Simulation summary

| Formula | Space group | Method | Vibrational free energy (50 K) [meV/atom] | Vibrational free energy (100 K) [meV/atom] | Vibrational free energy (200 K) [meV/atom] | Vibrational free energy (298 K) [meV/atom] | Vibrational free energy (600 K) [meV/atom] | Vibrational free energy (1000 K) [meV/atom] |
|---|---|---|---|---|---|---|---|---|
| Zr3Pd4Bi4 | I-42m | r2SCAN meta-GGA | 23 | 18 | -6 | -42 | -194 | -457 |